a (110)-oriented Nb2SnBaO8 surface (C2/m, no. 12) (10.0 Å film) was studied in r²SCAN, where its E_vac − E_CBM equals 2.51 eV. Within DFT-LDA, selenium on the sulfur site (Se_S) in a sheet of ZrS2 (5.56% Se) is found to have an E_vac − E_CBM of 5.43 eV. Within r²SCAN, a (11-20)-oriented AlYCO surface (P63mc, no. 186) (3.4 Å film) is found to have an E_vac − E_CBM of 1.80 eV. a (110)-oriented SnPo surface (F-43m, no. 216) (10.2 Å film) was studied in HSE12 (remark: doubtful: this k-mesh is coarse for a metal), where its E_vac − E_CBM equals 4.05 eV.